Calculated properties

When a C atom (in C3H9Si; bonded to 3 H and Si; one of 3 alike) of the adsorbed product of the step O-H* + SiMe3(NMe2) → O-SiMe3* + HNMe2 on dried amorphous SiO2, with strained, exposed Si and 1.4 free OH per nm² (coverage 0.69 per nm²) is calculated with r²SCAN ΔSCF on r²SCAN+rVV10 geometries (remark: its lab check passed, but had no case like this; one small patch, and a learned potential made the glass; the surface is metastable, as it has a lower form; the product may have lower forms), the core-level C 1s binding energy (from the vacuum level of the adsorbate-free surface, calibrated to one measured line) is 289.61 eV.